First-principles data

Task: estimate the DFT (r2SCAN) result for SrAgZn2 (space group #31).
Answer: Re(ε) at 633 nm -12 and imaginary dielectric function ε2(633 nm) 12

Task: estimate the DFT (r2SCAN) result for Sr2Pd4Ga3 (space group #64).
Answer: Re(ε) at 633 nm -6.3 and imaginary dielectric function ε2(633 nm) 14